Calculated properties

reactant complex of the gas-phase ligand exchange Ru(C2H5)Cp(CO)2 + AlI3 → RuCpI(CO)2 + Al(C2H5)I2, S = 0 by r2SCAN-D4//ωB97X-D3(BJ) (remark: not checked against measurements) → enthalpy change from the free reactants at 298 K -62.7 kJ/mol
reaction SiFBr3⁺(g) → SiFBr2(g) + Br⁺(g) by ωB97M-V//ωB97X-D3(BJ) (remark: not checked against measurements) → fragmentation energy at 0 K 5.05 eV
gaseous AlH2(OEt), name: ethoxodihydridoaluminium by ωB97M-V//ωB97X-D3(BJ) → change in cation energy upon geometry optimization from the neutral structure -0.72 eV
amorphous InGaZnO4 of low density (5.53 g/cm³), mean spectrum of 8 random O atoms, defect-free, quenched sample 1, 1 eV broadening, energy scale calibrated to ZnO's measured peak by r2SCAN with half a core hole (remark: not checked against measurements; a learned potential made the glass) → cross section at the 1st of 2 maxima in the O K-edge NEXAFS spectrum 0.95 Mb, σ_abs at O K-edge peak 2 of 2 0.86 Mb
gas-phase reaction AlH2(hfac) → Al(hfac) + H2, hfac: hexafluoroacetylacetonate by r2SCAN+rVV10//PBE0-D3(BJ) (remark: not checked against measurements) → ΔrH(298 K) 148.4 kJ/mol
interstitial hydrogen near the interface between amorphous ZrO2 and the underlying amorphous Al2O3, distance to interface 1 = 2.7 Å, in a-Al2O3, CN(O) = 1 at q = +1, CN(Al) = 1 at q = -1 by TASK (remark: one site in one model; a metastable level in HSE06; the same calculation in HSE06 missed its lab check) → Fermi level above the amorphous ZrO2 VBM at which charge states 0 and -1 have equal formation energy 1.91 eV
an extra W atom in amorphous Cu50Ta50, relaxed from the largest voids, mean over sites by PBEsol on r2SCAN geometries (remark: the same calculation in r2SCAN missed its lab check; a learned potential made the glass; single hops understate the barrier to diffusion) → energy barrier of the most facile single hop 1.26 eV
Si-O scission by HO2⁻(aq) (no O-O scission in the anion, SiO2 modeled as the cluster Si(OSiH3)2(OH)-OSiH3), 3 extra explicit H2O, [etchant] = 1 M, associative pathway by ωB97M-V/SMD//B3LYP-D4 (remark: this method missed its lab check) → gas-phase electronic contribution to the activation free energy at 25 °C 34.3 kJ/mol, implicit-solvent correction to the activation free energy at 25 °C 21.3 kJ/mol, ZPE correction to the activation free energy at 25 °C 1.7 kJ/mol, ΔH‡_thermal (25 °C, excl. ZPE) -5.4 kJ/mol, entropy term (-TΔS) of the free energy barrier at 25 °C 13.9 kJ/mol
adsorbate layer of CH3CH(CH2)CH3 on Al3Ta(110) with Al termination, supercell area of 1.4 nm² by rev-vdW-DF2 → electron work function at a surface coverage of 5.0 nm⁻² 4.35 eV, Δq_Bader per adsorbate (mean, negative for electron gain) at 5.0 nm⁻² -0.68 e, electron work function at a surface coverage of 5.7 nm⁻² 4.32 eV, Δq_Bader per adsorbate (mean, negative for electron gain) at 5.7 nm⁻² -0.68 e
hafnium silicate (HfSiO4) (space group I41/amd), (V_{Si} + V_{O}) complex, charge -1, spin 1/2, about C1 symmetry, nucleus: Si with 4 O at 1.62 to 1.63 Å, 5.46 Å from the atom with the most spin by PBEsol on HSE06 geometries (remark: this charge is never the stable one; the isotropic part lacks core polarization) → ²⁹Si a_iso -1.11 MHz, axial component b of the ²⁹Si hyperfine tensor (A∥ = a + 2b) -0.25 MHz
free-electron capture by gas-phase H2S2 with loss of neutral SH to form SH⁻, parent molecule: disulfane by CCSD(T)//ωB97X-D3(BJ) (remark: not checked against measurements) → reaction threshold energy from thermochemistry at 0 K 0.37 eV
near-interfacial O-site N in a heterostructure of amorphous Al2O3 on bixbyite-phase In2O3(001), distance to interface 1: 0.1 Å, bixbyite In2O3 side by TASK (remark: one site in one model; shallow levels aren't counted; includes a wider rearrangement of the stack) → stable charge state with the Fermi level at the valence band maximum of bixbyite In2O3 3 e, stable charge state with the Fermi level at the conduction band minimum of bixbyite In2O3 -1 e